- YCsI$_3$ [P6$_3$/mmc]: r2SCAN+rVV10 relative mass loss Δm/m$_0$ for the first I removal step 21.1 %